Calculated properties

| Crystal | Case | Method | Remark | Trap energy ET − EV for the -1/-2 transition, with respect to the a-Y2O3 valence band [eV] | Conduction band minimum of amorphous Y2O3 minus the (-1/-2) charge transition level [eV] | Trap energy ET − EV for the -1/-2 transition, with respect to the a-SiO2 valence band [eV] | Conduction band minimum of amorphous SiO2 minus the (-1/-2) charge transition level [eV] |
|---|---|---|---|---|---|---|---|
| hydrogen interstitial close to the amorphous Y2O3/amorphous SiO2 interface | a-Y2O3, 5.6 Å from interface 2, bonding 1 O + 1 Y (charge +1) / 4 Y (charge -2) | HSE | one site in one model; one charge is only metastable; the glass itself may hold the carrier; its depth differs with its charge; this method missed its lab check | 5.39 | -0.24 | 7.06 | 0.41 |